DFT results

Task: estimate the DFT (r2SCAN) result for the (101) twin boundary in monoclinic HfO2 with F substituted on an O site (charge state +1, single solute atom in a 0.82 nm² boundary cell) (remark: not checked against measurements; no finite-size charge correction).
Answer: E_seg,min (from a substitutional site in bulk HfO2, negative if bound) -0.18 eV